DFT results

Crystal  Space group  Case  Theory  Remark  Isotropic ¹¹⁵In hyperfine coupling a [MHz]  Axial ¹¹⁵In hyperfine coupling b (A∥ = a + 2b) [MHz]
bixbyite In2O3  #206  vacancy–hydrogen defect pair (v(In)–H(i)), charge -1, spin 1/2, on the In site with 6 O at a mean 2.19 Å, about C1 symmetry, nucleus: In with 6 O at 2.06 to 2.29 Å, 2.29 Å from the atom with the most spin  r2SCAN on HSE06 geometries  this charge is never the stable one; the isotropic part lacks core polarization  -58.8  -2.20
monoclinic InGaZnO4  #10  nitrogen–vacancy defect pair (N(O)–v(In)), Ga and Zn ordered in rows, charge 0, spin 1, on the In site with 6 O at a mean 2.19 Å and the O site with 1 Ga and 3 In at a mean 2.15 Å, about C1 symmetry, nucleus: In with 5 O at 2.10 to 2.24 Å and 1 N at 2.36 Å, 2.36 Å from the atom with the most spin  PBEsol on HSE06 geometries  the isotropic part lacks core polarization  219  14.2